compound	space group	case	theory	remark	result
CaIn$_{2}$Sb	P4/mmm	on the lattice of CaIn2Bi	PBEsol	doubtful	mean magnitude of the group velocity on the Fermi surface 7.130 10⁵ m/s
CV$_{2}$	P-3m1	+2% biaxial strain in the (11-20) plane, other dimensions held	SCAN	-	mean magnitude of the group velocity on the Fermi surface 2.283 10⁵ m/s
SnTi$_{3}$	Pm-3m	-2.4% biaxial strain in the (110) plane	HSE06	doubtful	mean magnitude of the group velocity on the Fermi surface 2.288 10⁵ m/s
ω-Ti	-	+0.5% uniaxial strain along [0001]	HSE12s	-	mean magnitude of the group velocity on the Fermi surface 2.111 10⁵ m/s; total energy per atom referenced to zero strain 0.455 meV atom⁻¹; axial stress under uniaxial loading (tensile positive) 1.582 GPa